Calculated properties

Q: What does HSE06 hybrid DFT give for zinc blende manganese sulfide?
A: The calculated minimum vertical gap between the valence and conduction bands is 3.35 eV.

Task: estimate the rev-vdW-DF2 result for zirconium silicon telluride (#129).
Answer: calculated VBM–CBM gap 0.00 eV

Task: estimate the r2SCAN meta-GGA result for Na₃Rh₄Ga₄ (#217) (spin-orbit: if heavy).
Answer: phonon-limited resistivity at 300 K along the most conductive direction (r2SCAN, with any spin-orbit correction) 73.54 μΩ·cm, r2SCAN electrical resistivity anisotropy ratio (max/min, including any SOC correction) 1.00, electrical resistivity due to phonon scattering at 77 K in the Ziman approximation, using r2SCAN with any correction for spin-orbit interaction 14.82 μΩ·cm, r2SCAN phonon-limited temperature coefficient of resistivity α at 300 K with any correction for spin-orbit coupling 0.348 % per K, electron mean free time in the Drude model at 300 K 8.79 fs and unscreened plasma frequency ωp from the r²SCAN functional 2.75 eV

Q: What does Boltzmann equation in r²SCAN give for Ca₄RuO₆ (#167) (remark: without scattering by spins)?
A: The lattice thermal conductivity anisotropy ratio κ_max/κ_min at 300 K (BTE, r2SCAN) is 1.70, the lowest directional κL at 300 K (r2SCAN, phonon BTE) is 4.09 W/m·K and the avg. lattice thermal conductivity (LTC) at 300 K with the r2SCAN meta-GGA is 5.05 W/m·K.